Calculated properties

Compound & Case & Method & Remark & Transition level above valence band of bixbyite In2O3 (+4/+2) [eV] \\
\hline
N_O near the a-Al2O3/bixbyite In2O3(001) interface & depth into In2O3 (bixbyite) from interface 1: 7.2 Å & r²SCAN & one site in one model; the defect moves or rebonds away from this site; an unsure charge correction; the same calculation in HSE06 missed its lab check & 0.55 \\